DFT results

Calculations on TaNbO5 in C2/m with r²SCAN (remark: doubtful) yield a directionally averaged hole effective mass (harmonic mean) of 2.071 m_e.

With PBE+D3(BJ), we obtain for TiCl4 (titanium tetrachloride) in P2/c, #13 (on the lattice of HfCl4) (remark: doubtful) a directionally averaged hole effective mass (harmonic mean) of 3.130 m_e.

Calculations on Cd4MgSe5 in I-4m2, #119 with GGA-PBEsol yield a directionally averaged hole effective mass (harmonic mean) of 0.221 m_e, a modulus of rigidity (Hill average) of 15.23 GPa, an aggregate Young's modulus Y (VRH) of 41.57 GPa, a C11 of 77.00 GPa and a C12 of 32.29 GPa.

Calculations on Ga4SSe3 in P3m1, #156 (+2% biaxial strain in the (0001) plane) with optB86b-vdW yield a directionally averaged hole effective mass (harmonic mean) of 0.176 m_e.

Calculations on an atomically thin sheet of In4SSe3 (+2% biaxial strain in its plane) with GGA-PBE (remark: doubtful) yield a directionally averaged hole effective mass (harmonic mean) of 2.882 m_e.

Calculations on O8Ti3Zr in C222, #21 (+1.6% biaxial strain in the (010) plane) with GFN1-xTB (tight binding) (remark: doubtful) yield a directionally averaged hole effective mass (harmonic mean) of 2.902 m_e.

With optB88-vdW, we obtain for Hf4Se10Zr in P-3m1, #164 (+2.4% biaxial strain in the (0001) plane, other dimensions held) a directionally averaged hole effective mass (harmonic mean) of 0.450 m_e.

Calculations on ZnInAlO4 in Imma (-3% uniaxial strain along [010]) with PBEsol+D3(BJ) (remark: doubtful) yield a directionally averaged hole effective mass (harmonic mean) of 1.820 m_e.